- CuTaN2 (Pna21), (110) surface: r2SCAN ionization potential 5.32 eV
- (100) CaO surface: r2SCAN+rVV10 ionization potential 4.28 eV